CH2NH2_ads → CH2NH_ads + H_ads on silicon-terminated tetragonal MoSi2(112)
functional: optB88-vdW//rev-vdW-DF2
remark: the same calculation in rev-vdW-DF2 missed its lab check; the surface itself rearranges
reaction barrier measured from the adsorbed reactant: 1.10 eV

the reaction C2H5* → C2H4* + H* on N-terminated ε-TaN(10-11)
functional: optB88-vdW//rev-vdW-DF2
remark: the same calculation in rev-vdW-DF2 missed its lab check
reaction barrier measured from the adsorbed reactant: 0.37 eV

the reaction Ti(N(CH3)2)2(NH2)* → Ti(N(CH3)2)2(NH)* + H* on N/Ti-terminated TiN(100)
functional: rev-vdW-DF2
remark: this method missed its lab check
reaction barrier measured from the adsorbed reactant: 0.90 eV

the reaction CH3C(CH2)NC(CH3)NC(CH2)CH2* → CH2C(CH2)NC(CH3)NC(CH2)CH2* + H* on Ni-terminated δ-Ni2Si(100) (axes b < a < c)
functional: rev-vdW-DF2
remark: this method missed its lab check
reaction barrier measured from the adsorbed reactant: 0.72 eV

BH3(ads) → BH2(ads) + H(ads) on the Ru(10-11) surface
functional: RPBE//rev-vdW-DF2
reaction barrier measured from the adsorbed reactant: 0.21 eV
apparent activation barrier, referenced to the gas-phase reactant: -2.21 eV

SiH3CH3* dissociation to SiH2CH3* + H* on Si-terminated RhSi(011), a MnP-type structure indexed with b < a < c
functional: r²SCAN+rVV10//rev-vdW-DF2
remark: the same calculation in rev-vdW-DF2 missed its lab check
reaction barrier measured from the adsorbed reactant: 0.08 eV
apparent activation barrier, referenced to the gas-phase reactant: -0.51 eV

the reaction SiH3N(C(CH3)(NCH3))(CH3)* → SiH2N(C(CH3)(NCH3))(CH3)* + H* on Cu(111)
functional: RPBE//rev-vdW-DF2
remark: it probably has a faster way to split; the reactant is unbound in this method, so this means little
reaction barrier measured from the adsorbed reactant: 0.03 eV

the reaction RuCp2* → Ru(Cp)* + (Cp)* on Al-terminated RuAl(100)
functional: optB88-vdW//rev-vdW-DF2
remark: the same calculation in rev-vdW-DF2 missed its lab check; the saddle is mainly another motion than the bond's breaking
reaction barrier measured from the adsorbed reactant: 1.66 eV
apparent activation barrier, referenced to the gas-phase reactant: 1.01 eV

surface reaction SiH3CH3(ads) → SiH2CH3(ads) + H(ads) on C49-TiSi2(021) with Si termination (lattice parameters a < c < b)
functional: r²SCAN+rVV10//rev-vdW-DF2
remark: the same calculation in rev-vdW-DF2 missed its lab check; DFT didn't follow the whole path; the top lies below the separated reactants or products
reaction barrier measured from the adsorbed reactant: -0.04 eV
apparent activation barrier, referenced to the gas-phase reactant: -0.37 eV

Al(CH3)3* → Al(CH3)2* + CH3* on Rh(111) with 3.0 CH3/nm² preadsorbed, 1.01 nm² cell
functional: RPBE//rev-vdW-DF2
remark: the layer rearranges into a higher form than its reference, and a lower one may exist; the search may have missed a lower arrangement of the layer; only an estimate, as no saddle converged; the top lies below the separated reactants or products
reaction barrier measured from the adsorbed reactant: -0.04 eV
apparent activation barrier, referenced to the gas-phase reactant: -0.96 eV
transition-state energy relative to that on the clean surface, both referenced to the gas phase: -0.11 eV

the reaction cyclo[C(CH2CH3)CH2CH2CH2CH2]* → cyclo[C(CH2CH3)CH2CH2CH2CH]* + H* on Al/Ir-terminated IrAl(110)
functional: optB88-vdW//rev-vdW-DF2
remark: the same calculation in rev-vdW-DF2 missed its lab check
reaction barrier measured from the adsorbed reactant: 0.59 eV

surface reaction SiCl2F2_ads → SiClF2_ads + Cl_ads on NiSi(111), Ni/Si termination
functional: rev-vdW-DF2
remark: this method missed its lab check
reaction barrier measured from the adsorbed reactant: 0.60 eV
apparent activation barrier, referenced to the gas-phase reactant: 0.26 eV

the reaction CH3NC(CH3)NCH2* → CH3NC(CH3)NCH* + H* on Ir(111)
functional: optB88-vdW//rev-vdW-DF2
remark: the same calculation in rev-vdW-DF2 missed its lab check
reaction barrier measured from the adsorbed reactant: 0.87 eV
apparent activation barrier, referenced to the gas-phase reactant: -2.36 eV

reaction AlH(hfac)* → Al(hfac)* + H* on Al-terminated θ-CuAl2(001), hfac: hexafluoroacetylacetonate
functional: optB88-vdW//rev-vdW-DF2
remark: the same calculation in rev-vdW-DF2 missed its lab check; the saddle has no imaginary mode on a rigid slab
reaction barrier measured from the adsorbed reactant: 1.03 eV

reaction Al(N(CH3)2)(C2H5)* → Al(N(CH3)2)* + C2H5* on Al/Sc-terminated Al3Sc(111)
functional: optB88-vdW//rev-vdW-DF2
remark: the same calculation in rev-vdW-DF2 missed its lab check
reaction barrier measured from the adsorbed reactant: 1.35 eV

the reaction SiH2Cl2* → SiH2Cl* + Cl* on Si-terminated TaSi2(10-12)
functional: rev-vdW-DF2
remark: this method missed its lab check
reaction barrier measured from the adsorbed reactant: 0.25 eV
apparent activation barrier, referenced to the gas-phase reactant: -0.63 eV

the reaction CH3CN* → CH2CN* + H* on Al/Co-terminated CoAl(110)
functional: optB88-vdW//rev-vdW-DF2
remark: the same calculation in rev-vdW-DF2 missed its lab check
reaction barrier measured from the adsorbed reactant: 1.49 eV
apparent activation barrier, referenced to the gas-phase reactant: -0.57 eV

surface reaction CH2CHN_ads → CHCHN_ads + H_ads on NiAl(110), Al/Ni termination
functional: r²SCAN+rVV10//rev-vdW-DF2
remark: the same calculation in rev-vdW-DF2 missed its lab check
reaction barrier measured from the adsorbed reactant: 0.67 eV

CH3CHCHCH* dissociation to CH3CCHCH* + H* on Si-terminated PtSi(011) (cell axes ordered b < a < c)
functional: optB88-vdW//rev-vdW-DF2
remark: the same calculation in rev-vdW-DF2 missed its lab check; the barrier may be too low, as DFT didn't follow the whole path
reaction barrier measured from the adsorbed reactant: 1.38 eV

the reaction Mo(CH2CHCH2)Cp(CO)2* → Mo(CH2CHCH2)(CO)2* + (Cp)* on Mo(110) precovered with 11.4 H per nm², 1.75 nm² cell
functional: RPBE//rev-vdW-DF2
remark: an adsorbed state may be short-lived; a lower path may have been missed; only an estimate, as no saddle converged; DFT didn't follow the whole path
reaction barrier measured from the adsorbed reactant: 3.62 eV

the reaction CH3C* → CH3* + C* on Ru/Si-terminated CsCl-type RuSi(110)
functional: r²SCAN+rVV10//rev-vdW-DF2
remark: the same calculation in rev-vdW-DF2 missed its lab check
reaction barrier measured from the adsorbed reactant: 1.81 eV

elementary step *Al(Me-amd)(CH3) → *Al(Me-amd) + *CH3 over Al/Rh-terminated RhAl(110), Me-amd: N,N'-dimethylacetamidinate
functional: optB88-vdW//rev-vdW-DF2
remark: the same calculation in rev-vdW-DF2 missed its lab check
reaction barrier measured from the adsorbed reactant: 0.81 eV

the reaction AlH3I* → AlH3* + I* on Al-terminated Al3Ta(110)
functional: rev-vdW-DF2
remark: this method missed its lab check
reaction barrier measured from the adsorbed reactant: 0.13 eV

CCCCC* → CCCC* + C* on Co/Si-terminated CoSi(100)
functional: optB88-vdW//rev-vdW-DF2
remark: the same calculation in rev-vdW-DF2 missed its lab check; the saddle has no imaginary mode on a rigid slab; the barrier may be too low, as DFT didn't follow the whole path
reaction barrier measured from the adsorbed reactant: 1.54 eV